Computed values

- amorphous Ga-Zn oxide (Ga:Zn = 1:5), Zn atom (with a share of the trapped electrons; neighbours O at 1.96, 2.05 and 2.19 Å; nearest metal Zn at 2.64 Å; 1.65 Å from the defect) at an O vacancy (charge 0; the missing O was bonded to 4 Zn; nearest metals Zn at 1.6 Å, Zn at 1.7 Å, Zn at 1.7 Å, Zn at 2.0 Å and Zn at 3.1 Å): r²SCAN (remark: such values missed their lab check; a learned potential made the glass) zinc-67 quadrupolar coupling C_Q 18.9 MHz, electric-field-gradient (EFG) asymmetry η 0.67